DFT results

the Al₀.₆₂₅In₀.₃₇₅As/AlSb₀.₅As₀.₅ interface, coherently strained to (001)-oriented InP was studied in HSE06+SOC, where its conduction-band offset (AlSb0.5As0.5 minus Al0.625In0.375As) equals 0.234 eV, its valence-band offset (Al0.625In0.375As minus AlSb0.5As0.5) equals -0.279 eV, its calculated Eg(In₀.₃₇₅Al₀.₆₂₅As) equals 1.611 eV and its calculated Eg(AlAs₀.₅Sb₀.₅) equals 1.566 eV.

Within r2SCAN+rVV10, P6/mmm YSi2(10-10) on Pbca ZnSb(100) is found to have a shortest film–substrate distance of 2.41 Å and an interface dipole (ID) of -0.21 eV.

Within r2SCAN+rVV10, Pm3̄m cobalt aluminide (110) covered by P6̄m2 molybdenum phosphide (0001) is found to have a separation work of 4.71 J/m^2, a shortest film–substrate distance of 2.29 Å and a work function difference (MoP minus CoAl) of -0.75 eV.

Ir(111) on LiCl(001) (rock salt structure) was studied in r2SCAN+rVV10, where its interfacial separation equals 2.66 Å.